Calculations on Al₂As₂O₇Rb₂ [P3̄m1] with hybrid DFT (HSE06) yield a calculated band gap of 5.66 eV.
Calculations on B₂Li₃O₆Sc [P3̄] with GW (G0W0 from r2SCAN) yield a calculated band gap of 8.53 eV.